First-principles data

amorphous InGaZnO4 with a low mass density of 5.24 g cm⁻³, Zn atom (with a share of the trapped electrons; neighbours O at 2.00, 2.07 and 2.14 Å; nearest metal Ga at 2.55 Å; 1.75 Å from the defect) at an O vacancy (charge 0; the missing O was bonded to 1 Ga and 2 Zn; nearest metals Ga at 1.6 Å, Zn at 1.7 Å, Zn at 2.1 Å, Zn at 2.9 Å and Ga at 3.0 Å) by r2SCAN ΔSCF (remark: not checked against measurements; a learned potential made the glass; includes a lasting rearrangement of the glass) → Zn 2p chemical shift in binding energy, referenced to the average of all Zn sites in the defect-free film -0.01 eV